Simulation summary

low-cristobalite SiO2 (101) facet terminated by single silanols at 4.9/nm², C atom (in a molecule with no bond to the surface; bonded to 3 H and C; one of 4 alike) of intact adsorbed Si(OEt)4, surface concentration Γ = 0.61 nm⁻²
functional: PBEsol ΔSCF on r²SCAN+rVV10 geometries
remark: not checked against measurements
core-level C 1s binding-energy shift (relative to C bonded to 3 H and C in gaseous Si(OEt)4): 0.17 eV